Computed values

Formula & Symmetry & Functional & Result \\
\hline
orthorhombic B$_2$Fe$_2$NbTa & Amm2 & HISS & density of electronic states g(E) within roughly 0.4 eV on either side of the Fermi level 0.196 states/eV per atom; degree of spin polarisation around E$_F$ -11.47 %; max. atomic spin moment m$_s$ 3.005 μ_B \\
triclinic Cd$_4$HgTe$_6$Zn & P1 & DFT (PBEsol) & harmonic mean of the directional hole effective masses 0.104 m0; alloy formation enthalpy from the Cc parent compounds Cd$_2$HgTe$_3$ and Cd$_2$ZnTe$_3$ 2.118 meV atom⁻¹ \\